According to DD-PBE0 on HSE06 geometries, a defect pair of a chlorine atom occupying a carbon lattice site and hydrogen in an interstitial position in 4H-silicon carbide (P63mc) (4H polytype, charge +1, spin 1/2, on the quasi-cubic site of C, about C1 symmetry, nucleus: Cl with 4 Si at 2.21 to 2.51 Å, part of the defect, 2.51 Å from the atom with the most spin) (remark: the sign means little, as η is near 1) has an eQV_zz/h for ³⁵Cl of 15.7 MHz.
According to r²SCAN+rVV10, the band of the C-H stretch of CH bonded to two C and Hf (5 modes per cell) at the reacting site after the step Si-H* + HfCp(NMe2)3 → Si-Hf(C5H5)(NMe2)2* + HNMe2 on Si(100)-(2×1), with one H on each dimer atom (1.2 nm² cell) (remark: the product may have lower forms) has a position of the band's lowest-lying mode in the harmonic approximation of 3199 1/cm and a highest harmonic frequency in the band of 3230 1/cm.